DFT results

With rVV10, we obtain for C10H16N2O3Te4 in C2/c a volume of 12.9 Å³/atom. With MACE-MPA-0 (machine-learned potential), we obtain for SbB7P6As2 in P3m1 (remark: without LO-TO splitting) a highest zone-center phonon of 565 cm-1. With LDA, we obtain for MnTaSe3 in P21/m (at 2 GPa) a magnetic moment of 0.00 μB/atom. With HSEsol, we obtain for Cd4STe3 in R3m a calculated smallest direct gap of 0.960 eV. With HSE06, we obtain for LuScMn4C4 in F222 (+3.6% biaxial strain in the (001) plane, other dimensions held) a density of states within about 0.2 eV of the Fermi level of 0.271 states/eV per atom, an energy relative to the unstrained cell of 47.59 meV/atom and a mean in-plane stress, positive in tension of 18.38 GPa. Calculations on CaLa2TiP4 in P2/m with r2SCAN yield a mean distance from the La site to its 6 nearest neighbours of 2.976 Å. With HSE06, we obtain for ScV2B6 in P6_3/mmc (remark: doubtful: it includes the strain energy of another functional's geometry) an energy relative to the P6/mmm order with 50% unlike pairs of -8.848 meV/atom. Calculations on Mg3PtPd8 in R-3m with PET-OMAD-S (machine-learned potential) yield a lowest optical phonon at the zone centre (negative if imaginary) of -53.17 cm⁻¹.